Simulation summary

the gas-phase dissociative ionization e⁻ + Al(MeCp)Me → Al(MeCp)⁺ + CH3 + 2 e⁻ by ωB97M-V//ωB97X-D3(BJ) (remark: not checked against measurements) => reaction threshold energy from thermochemistry at 0 K 8.51 eV
wurtzite GaN with B on 4.17% of the cation sites, (0001) film at +1% biaxial strain, one quasi-random Ga46B2N48 cell, single domain by DFT-LDA (remark: not checked against measurements) => piezoelectric modulus e33 0.89 C m⁻², piezoelectric modulus e31 -0.35 C m⁻², piezoelectric modulus e15 -0.25 C m⁻², effective e31 of a clamped film -0.57 C m⁻²
O_i in an a-Ta2O5 stack with TiN(001) electrodes on both sides, 1.9 Å from the outermost atomic plane of the electrode at interface 2, 8.6×10¹³ cm⁻² by HSE06 hybrid DFT (remark: one site in one model) => defect-to-electrode electron transfer (Bader charge analysis) -0.76, charge state of the O atom by Bader charge partitioning -1.25 e
scission of surface-bound MoO(CH3)Cl2 into surface-bound MoOCl2 and CH3 on Mo(110) by harmonic transition-state theory on optB88-vdW//rev-vdW-DF2 (remark: the same calculation in rev-vdW-DF2 missed its lab check on barriers; a bond is so stretched that an adsorbate may be little more than its pieces; the barrier may be far too high, as the path may not begin at the reactant's lowest pose; further bonds break past the saddle) => decadic logarithm of the forward rate coefficient in s⁻¹ at 200 °C 8.9, decadic logarithm of the forward rate coefficient in s⁻¹ at 300 °C 9.5, decadic logarithm of the forward rate coefficient in s⁻¹ at 400 °C 10.0
α-alumina, oxygen–silicon defect pair (O_i–Si_Al), lowest formation energy configuration for each q by DD-r2SCAN (remark: not checked against measurements) => charge-state transition level (+1/−1) referenced to the VBM 4.98 eV, dε(+1/-1)/dP, referenced to the VBM 0 meV/GPa, linear pressure coefficient of E_CBM − ε(+1/-1) 51 meV/GPa
oxygen interstitial in low-density a-InGaZnO4 with a density of 4.75 g cm⁻³, site of a peroxide dumbbell at defect charge 0, one O lying 1.91 Å from Ga and 2.03 Å from Zn, its partner 1.89 Å from Ga and 2.20 Å from Zn by HSE06 hybrid DFT (remark: a learned potential made the glass; not checked against measurements, and a related check on crystals missed; one site in one model) => charge-state transition level (0/−2) referenced to the VBM 1.72 eV
CoCp2 adsorbed on α-cristobalite SiO2(101) with 4.9 Si-CH3 per nm², not dissociated, surface concentration 0.61E14 cm-2 by ωB97M-V//r2SCAN+rVV10 (remark: not checked against measurements) => adsorption energy (negative if bound) -0.62 eV
Ta in Im-3m, Ni migration by the vacancy mechanism, path: the lowest for long-range travel, on Ta's site, paired with a vacancy of Ta by GGA-PBEsol (remark: this method missed its lab check) => lowest eigenvalue of the saddle-point elastic dipole tensor relative to the orientation-averaged ground state (positive for lattice expansion) 2.4 eV, intermediate principal value of the saddle-point elastic dipole tensor relative to the orientation-averaged ground state (positive = expansive) 2.4 eV, max. principal value of the migration dipole tensor, transition state minus orientational average of the ground state (> 0 for expansion) 4.8 eV
bare TiN(100), reaction RuO4 → RuO3* + O* at a full inhibitor layer of 1,3-dimethylimidazol-2-ylidene (bound by IMe → C5H7N2* + ½ H2; 3.4 per nm²), less one molecule per cell,, 1.78 nm² cell by r2SCAN+rVV10 (remark: not checked against measurements; its electronic state is in doubt; other bonds change too) => ΔE_rxn (separated reactants → adsorbed products) -8.97 eV
adsorbed AlH3(N(CH3)3) on IrAl(110) with Al/Ir termination by r2SCAN+rVV10//rev-vdW-DF2 (remark: the same calculation in rev-vdW-DF2 missed its lab check on binding energies) => harmonic Gibbs free energy of adsorption at 10 Pa and 200 °C -2.92 eV, harmonic Gibbs free energy of adsorption at 10 Pa and 300 °C -2.66 eV, harmonic Gibbs free energy of adsorption at 10 Pa and 400 °C -2.41 eV
free-standing (110) film of 3 cation layers cut from zinc blende (F-43m) GaN, hkl relative to a 4.5 Å × 4.5 Å × 4.5 Å cell, unpassivated by r2SCAN+rVV10 (remark: not checked against measurements) => E_surf (mean of both faces) 2.3 J/m2, E − E_bulk(wurtzite, P63mc) 1392.1 meV per cation, energy of the crystal that it was cut from relative to the bulk wurtzite (P63mc) phase 13.6 meV per cation, absolute vacuum-level difference between the two surfaces 0.00 eV
Ru (0001), bare, reaction Ru(EtCp)2 → C14H17Ru* + H* (by C-H scission; Ru(EtCp)2 = bis(ethylcyclopentadienyl)ruthenium) at a full inhibitor layer of butylphosphonic acid (bound by BuPO3H2 → PC4H10O3* + ½ H2; 5.7 per nm²), surface cell area 1.57 nm², p = 10 Pa by transition-state theory on optB88-vdW//r2SCAN+rVV10 (remark: not checked against measurements; a structure isn't fully relaxed; a surface atom is drawn up, over an unknown barrier; from a constrained structure, not a true saddle; the final products' energy is unknown; the reference layer relaxed to a lower form; with estimated vibrations) => log10(net TOF / s⁻¹) at 150 °C, without competing reactions -85.5, log10(net TOF / s⁻¹) at 250 °C, without competing reactions -69.5, log10(net TOF / s⁻¹) at 350 °C, without competing reactions -58.6
In2O3 (space group Ia-3) with 4.17% of the O atoms replaced by F (1.9×10²¹ cm⁻³), periodic dopants in the neutral charge state, lattice vectors of the r2SCAN-relaxed undoped host, spin-orbit effects omitted by LAK on r2SCAN geometries (remark: the same calculation in HSE06 missed its lab check) => shift of the absorption onset to higher energy on filling the rigid bands of the undoped host with as many electrons 1.680 eV, optical effective mass of the undoped host in the rigid-band approximation at the same electron concentration 0.463 m_0, bare plasma energy for the same number of electrons in the rigid bands of the undoped host 2.39 eV
Hf(N(CH3)2)2N adsorbed on Hf/N-terminated HfN(100) by r2SCAN+rVV10//rev-vdW-DF2 (remark: the same calculation in rev-vdW-DF2 missed its lab check) => E_f (vs. Hf(s), CH4(g), NH3(g), H2(g)) -0.16 eV
SiHI3 on Si-terminated CoSi2(111) by optB88-vdW//rev-vdW-DF2 (remark: the same calculation in rev-vdW-DF2 missed its lab check) => adsorption energy E_ads (negative = bound) -0.80 eV, formation energy w.r.t. HI(g) + SiH4(g) + H2(g) -2.86 eV
gaseous Ru(CNMe)⁺, quartet, cation of: (methyl isocyanide)ruthenium by ωB97X-D3(BJ) => ZPE 1.297 eV, lowest harmonic vibrational wavenumber 148 1/cm, highest harmonic frequency ω_max 3194 1/cm
gaseous Ru(NH2)3, name: triamidoruthenium by CCSD(T)//ωB97X-D3(BJ) (remark: not checked against measurements) => IP_vert 7.83 eV, EA (vertical) 0.80 eV, EA_ad 0.89 eV, negative-ion vertical detachment energy 0.82 eV
[Pd(OH)3(H2O)3]⁺ cation in water, six-coordinate octahedral, total spin 0 by ωB97M-V/SMD//B3LYP-D4 with no outer waters => E(HOMO) -11.130 eV, LUMO energy (may be a diffuse state) -1.336 eV, implicit-solvent free energy of solvation -342.1 kJ/mol, μ (center-of-mass origin) 5.51 D
Ge(100)-(2×1), with one OH and one H on each dimer, and every OH on the same side of the row, band of the bend of GeH bonded to three Ge (6 modes per cell) at the reacting site before the step O-H* + HfCl4 → O-HfCl3* + HCl, 1.3 nm² cell by rev-vdW-DF2 (remark: not checked against measurements) => IR intensity per cell with the field normal to the surface 1.9 km/mol
bond scission of adsorbed Al(C2H5)F2 that gives AlF2* and C2H5* on the Al-terminated (110) surface of Al3Ti by rev-vdW-DF2 => Al–C distance in the transition state, breaking bond 2.67 angstrom, absolute value of the transition-state imaginary frequency, frozen slab 28 1/cm, net charge on the adsorbate at the saddle point (Bader partitioning) -1.36 e, ΔZPE‡ (forward) -0.01 eV
amorphous-phase Hf2Si2O5N2, reaction Si-N + HF → Si-F + H-N of one molecule with one Si-N bond, one representative 1.7 Å bond, attacked Si coordinated by 2 O and 2 N, leaving N by 3 Si at 122° and 123° to that bond by r2SCAN on r2SCAN+rVV10 geometries (remark: not checked against measurements; a learned potential made the glass; other bonds change too; the search is unsure in glasses with a metal) => ΔE(free molecule + empty glass → pre-reaction complex) -0.71 eV
B27 titanium monosilicide by HSE06 hybrid DFT (remark: not checked against measurements) => ballistic conductance per unit area across the (001) plane 0.205 ×10¹⁵ S/m², ballistic conductance per unit area across the (100) plane 0.209 ×10¹⁵ S/m², ballistic conductance per unit area across the (010) plane 0.224 ×10¹⁵ S/m², ballistic conductance per unit area across the (110) plane 0.219 ×10¹⁵ S/m², ballistic conductance per unit area across the (101) plane 0.213 ×10¹⁵ S/m², ballistic conductance per unit area across the (011) plane 0.223 ×10¹⁵ S/m²
otherwise clean Si(001)-2×1 in which one Ge atom sits in the nearest like top site that has no bond to the site, reaction SiH2* → SiH* + H* (decomposition of an adsorbed fragment; the group's H moves to a surface Si atom that is two bonds from its site) bridging the two atoms of one dimer (Si and Si), in-plane supercell area 2.36 nm² by r2SCAN+rVV10 => d(H–Si) at the TS (bond formed) 1.66 angstrom, TS bond length of the Si–H bond that is cleaved 2.05 angstrom, lower bound on the imaginary frequency of the transition state 830 1/cm
rhombohedral Ni3Se2 in R32, r2SCAN structure by LAK + Boltzmann transport with a constant mean free path (remark: the same calculation in r2SCAN missed its lab check) => weak-field ordinary Hall coefficient at 295 K with the magnetic field along the a axis -1.22 ×10⁻¹⁰ m³/C, low-field ordinary R_H (295 K, H ∥ c) -1.41 ×10⁻¹⁰ m³/C, ordinary Hall coefficient R_0 in the weak-field limit at 295 K, averaged over directions (negative for electron-like carriers) -1.28 ×10⁻¹⁰ m³/C
amorphous 3:1:2 indium-gallium-zinc oxide, O atom (neighbours Ga at 1.91 Å (which has 4 O), Zn at 2.00 Å (4 O), Zn at 2.07 Å (4 O), In at 2.27 Å (5 O)), defect-free cell from quench 3, reconstructed into a lower-energy geometry, 1 eV spectral smearing, energy scale anchored to the experimental peak of ZnO by LAK with a full core hole on r2SCAN geometries (remark: such values missed their lab check; a learned potential made the glass) => photon energy at which the O K-edge absorption cross section first reaches 0.25 Mb 532.15 eV, centroid energy of the O K-edge absorption spectrum between 528 and 548 eV 538.19 eV, O K-edge NEXAFS peak position (1st of 3) 533.5 eV, energy of the 2nd of 3 peaks in the O K-edge XANES 536.8 eV, oxygen K-edge NEXAFS peak position (3rd peak out of 3) 540.6 eV
interstitial hydrogen in amorphous indium gallium zinc oxide (In:Ga:Zn = 1:1:2), q = +1, hydroxyl with O–Ga = 1.85 Å and O–In = 2.16 Å, next O at 1.81 Å from H by r2SCAN meta-GGA (remark: a learned potential made the glass; this method's wavenumbers just missed their lab check) => O-H stretching frequency in the harmonic approximation 3222 1/cm, O-H bond length 0.990 angstrom, Bader charge of the hydrogen atom 0.64 e
BN (boron nitride) in F-43m, nitrogen vacancy at a coherent twin boundary with (111) as the twin plane, rotation twin, q = +1 by PBEsol on r2SCAN geometries (remark: not checked against measurements) => dopant segregation energy at the site closest to the fault plane, taken from the side of the polar fault with the lower dopant energy, negative values meaning segregation is favored 0.198 eV, dopant segregation energy at the most favorable site near the fault, taken from the side of the polar fault with the lower dopant energy, negative values meaning segregation is favored 0.045 eV
surface step SiHOC(CH3)(CHC(CH3)(O))* → SiOC(CH3)(CHC(CH3)(O))* + H* on the Si-terminated NiSi2(111) surface by rev-vdW-DF2 (remark: not checked against measurements) => reaction energy at infinite separation of the adsorbed species 0.17 eV
gas-phase dissociation BCl2(SMe) → BCl(SMe) + Cl by r2SCAN-D4//ωB97X-D3(BJ) (remark: not checked against measurements) => energy required to break the bond at T = 0 K 4.90 eV
Al/Ta co-substituted anatase TiO2 with 2 Al and 2 Ta on the Ti sublattice per 8 f.u., lowest-energy arrangement identified, zero stress, space group C222, ideal anatase setting with a ≤ b, monodomain, clamped (constant-strain) response at 0 K by GGA-PBEsol (remark: the same calculation in r2SCAN+rVV10 missed its lab check) => lowest eigenvalue of ε(0) 20.1, middle principal value of the diagonalised static permittivity tensor 30.9, max. principal static k-value 35.5
gaseous Ta(vinyl)Cl4, name: tetrachloro(vinyl)tantalum by ωB97X-D3(BJ) => centre-to-ligand Ta–C distance 2.120 angstrom, minimum Ta–Cl distance between central atom and ligand 2.280 angstrom, max. central atom-ligand distance d(Ta-Cl) 2.314 angstrom, minimum C-Ta-Cl angle 85 °, ∠(C–Ta–Cl)_max 118 °, Cl-Ta-Cl bond angle (min.) 91 °
monoclinic hafnium oxide, bromine replacing oxygen (Br_O), O site surrounded by 3 Hf atoms averaging 2.08 Å away, m_tot(q = +4) = 1 μB, m_tot(q = +3) = 0 μB by HSE06 hybrid DFT (remark: it has rearranged away from the named sites; one charge is never the lowest (negative U); the host also self-traps holes; such barriers missed their lab check, and real ones can be far lower) => classical activation energy for hole capture at charge +3, from the CC diagram 0.24 eV